compound & case & method & remark & result \\
\hline
Si$_{3}$H$_{8}$* dissociation into SiH$_{3}$SiHSiH$_{3}$* and H* on the Si-terminated (112) surface of tetragonal WSi$_{2}$ with 14.5 preadsorbed F atoms per nm² & slab cell with a surface area of 1.24 nm² & rev-vdW-DF2 & the layer has a lower arrangement that the search missed; the surface itself rearranges; counts from the reactant's rearranged layer; the top may be too high, as its layer is in a higher form than the reactant's; may include a further rebuilding of the surface & transition-state Si–H bond length for the bond being broken 1.88 Å; modulus of the imaginary harmonic frequency of the transition structure on a rigid slab 592 1/cm; net QTAIM charge on the adsorbate in the transition state -0.02 e; zero-point energy correction to the forward activation energy -0.04 eV \\
cyclo[CH(SiH$_{3}$)CHCHCHCH](ads) → cyclo[CH(SiH$_{2}$)CHCHCHCH](ads) + H(ads) on Si-terminated HfSi(210) (axis convention b < c < a) & - & rev-vdW-DF2 & the saddle has no imaginary mode on a rigid slab & transition-state Si–H bond length for the bond being broken 1.84 Å; net QTAIM charge on the adsorbate in the transition state -1.41 e; zero-point energy correction to the forward activation energy -0.07 eV \\